Computed values

We ran transition-state theory on optB88-vdW//r2SCAN+rVV10 (no better than guessing on published processes) on the initial uptake of bis(ethylcyclopentadienyl)ruthenium after the inhibitor 3-hexyne (100 Pa; a full layer wherever it stays) on bare Ru(0001) surface versus an amorphous Si3N4 surface with 4.3 NH2 per nm² and 4.3 NH per nm² (precursor supplied at 10 Pa) (remark: r2SCAN+rVV10 missed its lab check on sticking probabilities; first steps on ideal surfaces, not a film's selectivity; one patch of a glass that a learned potential made; the slab has a lower form; this approach missed its lab check on selectivity; uptake on Ru(0001) is rough; uptake on Si3N4 is rough) and found that its decadic logarithm of the uptake rate ratio r(Ru(0001))/r(Si3N4) at 150 °C is 3.1, its decadic logarithm of the uptake rate ratio r(Ru(0001))/r(Si3N4) at 250 °C is 2.5 and its decadic logarithm of the uptake rate ratio r(Ru(0001))/r(Si3N4) at 350 °C is 2.1.